Calculated properties

Formula, Space group, System, Functional, Theoretical VBM–CBM gap [eV], experimental value
ZrTiPd2Si2, I-4, -, N12-SX, 0.00, -
NbO, P4/nmm, on the lattice of VO, PBEsol+DMFT, 0.00, "unstrained NbO (phase not stated): band gap = 0 eV (a metal, no gap)"